Computed values

r2SCAN gives orthorhombic TiVSi2 in No. 25 a D(E) averaged from about 0.4 eV below to about 0.4 eV above EF of 0.634 states/eV per atom.